Simulation summary

Calculations on a C atom (bonded to 3 H, and to Ga of the surface) of intact adsorbed AlMe3 on pristine GaN (10$\bar{1}$0) facet (areal coverage of 1.01 per square nanometer) with HSE06 ΔSCF on r2SCAN+rVV10 geometries (remark: not checked against measurements; partly dissociated, with a bond stretched by over 18%; at best metastable, as a reacted form is lower) yield a core-level C 1s binding-energy shift (relative to C bonded to 3 H and Al in gaseous AlMe3) of -0.24 eV.
With r2SCAN meta-GGA, we obtain for sodium interstitial at the Si-core Lomer edge dislocation in silicon carbide in F$\bar{4}$3m, no. 216 (Burgers vector 1/2⟨110⟩, line along ⟨110⟩, glide plane (001), core structure: 5/7 ring, one defect per 12.3 Å of line) (remark: the crystal between the cell's cores is strongly sheared) a distance from Na to its nearest atom (at the core, charge +1) of 2.17 Å, a Löwdin charge of Na (at the core, charge +1) of 0.75 e, a distance of its best site from the core's centre (charge +1) of 0.2 Å and an excess Voronoi volume of its best site in the clean core (charge +1) of 16.8 %.
Calculations on silver at the aluminum position in alpha-aluminium oxide in R$\bar{3}$c, no. 167 (charge +1, spin 1/2, about C1 symmetry, nucleus: O with 3 Al at 1.83 to 1.94 Å and 1 Ag at 2.07 Å, 2.07 Å from the atom with the most spin) with DD-PBE0 on HSE06 geometries yield an isotropic ¹⁷O hyperfine coupling a of -65.8 MHz, an axial ¹⁷O hyperfine coupling b (A∥ = a + 2b) of -40.0 MHz, a quadrupole coupling eQVzz/h of ¹⁷O of -4.25 MHz and a net spin on the atom (in its Voronoi cell) of 0.226 electrons.
Calculations on one rhenium atom on an unsupported 1T-phase HfSe$_2$ monolayer with one selenium vacancy on the upper side (adsorption minimum, atom coming from beneath the sheet) with r2SCAN+rVV10 (remark: the spin state depends on the k-mesh) yield a Hirshfeld moment of Re of 1.02 μB and a net spin moment of 3 μB.
With r2SCAN meta-GGA, we obtain for a Ge dangling bond (backed by two Ge and one Si) with added F near the interface of SiO2 on relaxed Si0.25Ge0.75(001) (0.5 Å into the Si0.25Ge0.75 from interface 2) (remark: one site in one model; the site was built around H, so may be tight; a lower structure may be missing; not checked against measurements) a binding energy (positive if bound) relative to a free F atom (charge 0 before and after) of 4.79 eV, a binding energy (positive if bound) relative to a free F atom (Fermi level at the VBM of Si0.25Ge0.75) of 4.79 eV, a binding energy (positive if bound) relative to a free F atom (Fermi level at mid-gap of Si0.25Ge0.75) of 4.69 eV and a binding energy (positive if bound) relative to a free F atom (Fermi level at the CBM of Si0.25Ge0.75) of 4.45 eV.
With DFT (PBEsol), we obtain for gadolinium at the indium position in bixbyite indium sesquioxide in Ia$\bar{3}$, no. 206 (In position of site symmetry C2, charge state 0) an on-site force constant of Gd (softest direction) of 14.2 eV/Å², an on-site force constant of Gd (intermediate direction) of 17.1 eV/Å² and an on-site force constant of Gd (stiffest direction) of 18.5 eV/Å².
With DD-r2SCAN, we obtain for carbon at the lanthanum position in hexagonal lanthanum(III) oxide (spin state with total moment 0 μB for defect charge -1 and 1 μB for defect charge -2, metastable form of the defect at charge -1) (remark: it has rearranged away from the named sites; one charge is never the lowest (negative U); the same atoms are lower as another defect; the host also self-traps holes; such barriers missed their lab check, and real ones can be far lower) a classical capture barrier from the configuration-coordinate curves (hole capture at charge -2) of 2.21 eV and a Marcus capture barrier (hole capture at charge -2) of 2.31 eV.
Calculations on the reaction Mo(C$_6$H$_6$)$_2$* → Mo(C$_6$H$_6$)* + C$_6$H$_6$* on Mo/Si-terminated tetragonal MoSi$_2$(110) with optB88-vdW//rev-vdW-DF2 (remark: the same calculation in rev-vdW-DF2 missed its lab check; DFT didn't follow the whole path) yield an activation barrier from the adsorbed reactant of 1.30 eV and an energy of the transition state relative to the gas-phase reactant of 0.31 eV.
With r2SCAN meta-GGA, we obtain for an O atom (bonded to 2 In and 1 Zn; 2.27 Å from the defect) at interstitial H (charge +1; as a hydroxyl; nearest metals In at 2.6 Å, In at 2.6 Å, In at 2.6 Å, In at 2.7 Å and Zn at 2.8 Å) in non-crystalline In-Zn oxide of metal composition In:Zn = 2:1 (remark: such values missed their lab check; a learned potential made the glass; includes a lasting rearrangement of the glass) a quadrupole coupling C_Q of ¹⁷O of -4.02 MHz and a field-gradient asymmetry η of 0.69.
With PBEsol on HSE06 geometries, we obtain for nitrogen on a lattice site next to selenium on a lattice site in diamond cubic silicon (charge 0, spin 1/2, about C3v symmetry, nucleus: Se with 3 Si at 2.42 to 2.43 Å, part of the defect, 2.42 Å from the atom with the most spin) (remark: the cell is far too small for this state; sensitive to the k-mesh; the isotropic part lacks core polarization; in a test radical the isotropic part was over 25% off the all-electron value) an isotropic ⁷⁷Se hyperfine coupling a of 550 MHz and an axial ⁷⁷Se hyperfine coupling b (A∥ = a + 2b) of 4.43 MHz.
With HSE06 ΔSCF on r2SCAN+rVV10 geometries, we obtain for a surface O atom (bonded to Si, and to Sb of the adsorbate; 0.3 Å below the adsorbate-free surface's top heavy atom) beside the adsorbed product of the step O-SbCl2* + H → O-SbCl* + HCl (earlier: SbCl3 binds at O-H and loses Cl as HCl) on silanol-terminated SiO$_2$ (α-cristobalite, (101) face) with 4.9 single ≡Si–OH sites per nm² (areal coverage of 0.61 per square nanometer) (remark: its lab check passed, but had no case like this; the product may have lower forms; less sure, as electrons probably drifted into a level that the hole pulls down) a core-level O 1s binding energy (from the vacuum level of the adsorbate-free surface, calibrated to one measured line) of 537.08 eV and a core-level O 1s binding-energy shift (relative to the substrate's own line) of -0.88 eV.
Calculations on HCOOH(ad) → COOH(ad) + H(ad) on EtCp/Ir(111) (EtCp precoverage 1.9 × 10¹⁴ cm⁻²) (A = 1.61 nm²) with r2SCAN+rVV10//rev-vdW-DF2 (remark: the same calculation in rev-vdW-DF2 missed its lab check on clean surfaces' barriers; it binds differently on the clean surface; the clean surface's cell may differ in width) yield an energy of the transition state less that on the clean surface, both relative to the gas of 0.03 eV.
Calculations on an additional rhodium atom in the amorphous Si$_4$O$_5$N$_2$ matrix (net charge 0, mean of the cells) with r2SCAN meta-GGA (remark: a learned potential made the glass) yield a Bader charge of Rh (at the start of migration) of -0.07 e, a net spin moment (at the start of migration) of 1 μB, a distance from Rh to its nearest atom (at the start of migration) of 2.03 Å and a strain energy of the glass (at the start of migration) of 2.91 eV.
With r2SCAN with half a core hole, we obtain for an O atom (neighbours Zn at 1.91 Å (which has 4 O), In at 2.09 Å (6 O), In at 2.10 Å (6 O)) in non-crystalline In-Zn oxide of metal composition In:Zn = 1:2 (defect-free quenched configuration #5, spectral broadening 1 eV, measured ZnO peak used as the energy calibration standard) (remark: such values missed their lab check; a learned potential made the glass) an onset of the O K-edge absorption (where the cross-section reaches 0.25 Mb) of 531.33 eV, a centroid of the O K-edge absorption (over 528 to 548 eV) of 538.32 eV, a peak energy of the O K-edge absorption (1st of 2 peaks) of 533.0 eV and a peak energy of the O K-edge absorption (2nd of 2 peaks) of 537.2 eV.
With HSE06 hybrid DFT, we obtain for a boron-site vacancy in zinc-blende boron nitride (spin state with total moment 2 μB for defect charge +1 and 3 μB for defect charge 0, metastable form of the defect at charge +1) (remark: may be a broken-symmetry spin state; such values missed their lab check) an emission width at 0 K (electron capture at charge +1) of 0.47 eV.
With PBEsol on HSE06 geometries, we obtain for copper at the zinc position next to sodium at the zinc position in B4 zinc(II) oxide (charge -1, spin 1/2, about Cs symmetry, nucleus: Cu with 4 O at 1.86 to 2.00 Å, part of the defect and with the most spin) (remark: not checked against measurements) a quadrupole coupling eQVzz/h of ⁶³Cu of 82.9 MHz.
Calculations on an O atom (bonded to 3 In and 1 Ga; 3.50 Å from the defect) at an O vacancy (charge +2; the missing O was bonded to 3 In and 2 Zn; nearest metals In at 2.3 Å, Zn at 2.5 Å, In at 2.5 Å, Zn at 2.5 Å and In at 2.6 Å) in amorphous In-Ga-Zn oxide (In:Ga:Zn = 4:1:1) with r2SCAN meta-GGA (remark: such values missed their lab check; a learned potential made the glass; includes a lasting rearrangement of the glass) yield a quadrupole coupling C_Q of ¹⁷O of -1.94 MHz and a field-gradient asymmetry η of 0.35.
Calculations on an O atom (bonded to 1 In and 3 Zn; 3.89 Å from the defect) at an O vacancy holding one H (charge -1; as H on metal; the missing O was bonded to 4 In; nearest metals In at 1.5 Å, In at 2.1 Å, In at 2.2 Å, In at 2.5 Å and Zn at 3.7 Å) in a-In–Ga–Zn–O with cation ratio In:Ga:Zn = 5:1:6 with r2SCAN meta-GGA (remark: not checked against measurements; a learned potential made the glass; it may ionize in a larger cell; metals trap two of the electrons, and in HSE06 such forms are almost never as stable as charge +1; without the cell's charged background, about 0.2 eV higher per unit of positive charge; with the core hole its sign may differ) yield an initial-state O 1s binding-energy shift (relative to its element's mean in the defect-free film) of 0.01 eV and an initial-state O 1s binding-energy shift (relative to the same atom without the defect) of -0.10 eV.
Calculations on a surface Hf atom (bonded to 6 O, and to O of the adsorbate; 1.6 Å below the adsorbate-free surface's top heavy atom) beside the adsorbed product of the step O-AlMeCl* + H2O → O-AlCl(OH)* + CH4 (earlier: AlMe2Cl monomer binds at O-H and loses Me as CH4) on hydroxylated m-HfO$_2$($\bar{1}$11) with terminal and bridging OH coverages of 2.3 and 2.3 nm⁻² (areal coverage of 0.76 per square nanometer) with r2SCAN+rVV10 (remark: the product may have lower forms) yield a shortest bond length Hf-O of 2.06 Å, a longest bond length Hf-O of 2.28 Å and a bond length Hf-O (to the adsorbate) of 2.23 Å.
With HSE06 hybrid DFT, we obtain for lithium at the gallium position in beta-gallia (charge +1, spin 3/2, on the Ga site with 4 O at a mean 1.84 Å, about Cs symmetry, nucleus: Ga with 6 O at 1.93 to 2.06 Å, 2.03 Å from the atom with the most spin, mean of 2 alike) (remark: the ground state is unsure; the isotropic part lacks core polarization) an isotropic ⁶⁹Ga hyperfine coupling a of -21.2 MHz and an axial ⁶⁹Ga hyperfine coupling b (A∥ = a + 2b) of -0.24 MHz.
With rev-vdW-DF2 with spin-orbit coupling, we obtain for a vertically stacked bilayer of SnSSe over PtSe$_2$ (SnSSe ordered Se-Sn-S from below) in AbC AbC stacking (registry given bottom first, anions in caps, strained to a shared lattice constant a) (remark: not checked against measurements) a calculated band gap of 0.24 eV.
Calculations on an O atom (bonded to 3 In and 1 Ga; 3.45 Å from the defect) at an O vacancy with one H 2.1 Å away (charge -1; as H on metal; the missing O was bonded to 3 In and 1 Zn; the metals nearest to the vacant site are In at 1.6 Å, In at 1.8 Å, Zn at 2.4 Å, In at 2.8 Å and In at 3.5 Å) in a-In–Ga–Zn–O with cation ratio In:Ga:Zn = 10:1:1 with LAK on r2SCAN geometries (remark: such values missed their lab check; a learned potential made the glass; it may ionize in a larger cell; metals trap two of the electrons, and in HSE06 such forms are almost never as stable as charge +1) yield a quadrupole coupling C_Q of ¹⁷O of 2.78 MHz.
With HSE06 on r2SCAN+rVV10 geometries, we obtain for a freestanding Hf$_{0.5}$Zr$_{0.5}$O$_2$ membrane with (001) faces and 6 cation layers, derived from the monoclinic P21/c polymorph (Hf and Zr on alternating planes, each surface covered with 3 H$_2$O per 27 Å² cell) (remark: not checked against measurements; some molecules are loosely bound and turn easily; sensitive to the arrangement of H) a magnitude of the difference between its faces' vacuum levels of 1.18 eV and a change in ionisation energy from the bare film (from the bulk band edge, mean of both faces) of -1.12 eV.
Calculations on a surface Ge atom (bonded to 3 Ge, and to C of the adsorbate; 0.7 Å below the adsorbate-free surface's top heavy atom) beside intact adsorbed CO on pristine p(2×2)-reconstructed Ge(100) with buckled dimers (areal coverage of 0.78 per square nanometer) with r2SCAN on r2SCAN+rVV10 geometries yield a Bader charge of Ge (ground state) of 0.20 e and a Bader charge of Ge (with the core hole, counting its charge) of 0.10 e.